With PBEsol, we obtain for FeSi-type CrSi a density of states within about 0.2 eV of the Fermi level of 1.048 states/eV per atom.
Calculations on HgGeS (P3m1) with LDA yield a computed band gap of 0.5 eV.